Calculated properties

formula & symmetry & system & method & remark & result & measured \\
\hline
Al$_{2}$In$_{3}$N$_{2}$As$_{3}$ & R3m & - & DFT (PBEsol) & - & energy of formation -0.08 eV per atom & - \\
RhScAl2S6 & R-3 & - & DD-PBE0 & - & calculated band gap 1.74 eV & - \\
fluorite-type CoSi$_{2}$ & Fm-3m & +6.75% shear strain between [110] and [001] & r2SCAN meta-GGA & - & mean distance to the nearest neighbour 2.273 Å; shortest distance from Si to its first shell of neighbours 2.273 Å; longest distance from Si to its first shell of neighbours 2.330 Å & - \\
SiSe$_{2}$ & P3$_{2}$21 & - & HSE06 hybrid DFT & - & calculated band gap 2.58 eV & SiSe2 (phase not stated): band gap = 2.4 eV \\
AgRhMo$_{2}$ & Pmmm & - & HSE06 hybrid DFT & - & energy of formation 0.27 eV per atom & - \\
NbTi$_{5}$ & P6/mmm & - & RPA@r2SCAN & - & energy of formation 0.06 eV per atom & - \\
Mg3Zn5S5Se3 & P3m1 & - & HSE06 hybrid DFT & - & calculated smallest direct gap 2.639 eV & - \\
AuVHf$_{2}$ & P4/mmm & - & r2SCAN meta-GGA & - & resistivity from phonons at 300 K (in the basal plane) 35.07 μΩ cm; resistivity from phonons at 300 K (along c) 58.53 μΩ cm; electron-phonon coupling constant λ 0.738; electrons' mean free path at 300 K 2.460 nm & - \\
Ni2CuAl3 & Cmmm & - & EAM (force field) & - & lowest optical phonon at the zone centre (negative if imaginary) -26.50 cm⁻¹ & - \\
ZrScSi$_{2}$As$_{2}$ & P4mm & - & HSE06 hybrid DFT & - & elastic constant C33 178.0 GPa; elastic constant C44 31.29 GPa; Poisson's ratio (Hill average) 0.287; longitudinal speed of sound in a polycrystal 5.859 km/s; transverse speed of sound in a polycrystal 3.202 km/s; elastic Debye temperature 405.0 K & - \\
Al$_{4}$AuCu$_{3}$ & P4/mmm & on the lattice of Rh3AuAl4 & MS0 & - & density of states within about 0.2 eV of the Fermi level 0.275 states/eV per atom & - \\
ZnInTlMgF$_{6}$ & F-43m & - & HSE06 hybrid DFT & - & mean electron mass 0.44 electron masses & - \\
CdPb3Se2STe & Cm & on the lattice of CdHg3Se2STe & DFT (PBEsol) & without LO-TO splitting & top optical phonon 243 cm⁻¹ & - \\
InZn$_{3}$LaEu & P3m1 & - & MACE-MPA-0 (machine-learned potential) & - & shear modulus (Hill average) 26.35 GPa; Young's modulus (Hill average) 64.84 GPa; elastic constant C11 94.86 GPa; elastic constant C12 34.72 GPa; elastic constant C13 22.44 GPa; elastic constant C33 43.51 GPa & - \\
AlB2N2P & I-4m2 & at 5 GPa & DFT (PBEsol) & - & calculated band gap 0.73 eV & - \\
Al$_{3}$Rh$_{2}$Mn & P4/mmm & +1% biaxial strain in the (110) plane & r2SCAN meta-GGA & - & net moment 0.45 μB per atom & - \\